With r²SCAN+U, we obtain for Ca2AlCrO5 (Ima2) an energy of formation of -3.11 eV per atom.

Calculations on LaTh<sub>2</sub>Si<sub>6</sub> (lanthanum thorium silicide) (I4<sub>1</sub>/amd) with r2SCAN yield an energy of formation of -0.64 eV per atom.

Calculations on ScMgCo<sub>4</sub>B<sub>4</sub> (scandium magnesium cobalt boride) (P4/mmm) with r2SCAN yield an energy of formation of -0.38 eV per atom.

With r²SCAN+rVV10, we obtain for Mg<sub>3</sub>Te<sub>2</sub>S (P3m1) an energy of formation of -1.17 eV per atom.

With r2SCAN, we obtain for Sc<sub>6</sub>Ga<sub>2</sub>N (scandium gallium nitride) (Fm-3m) an energy of formation of -0.83 eV per atom.

With HSE06, we obtain for Ag<sub>3</sub>YP<sub>2</sub>S<sub>8</sub> (C2/c) an energy of formation of -0.67 eV per atom.

Calculations on GaHf3N2 (P63/mmc) with r2SCAN yield an energy of formation of -1.43 eV per atom.

With r²SCAN+U, we obtain for V<sub>4</sub>Mo<sub>2</sub>O<sub>13</sub> (vanadium molybdenum oxide) (C2/m) an energy of formation of -2.23 eV per atom.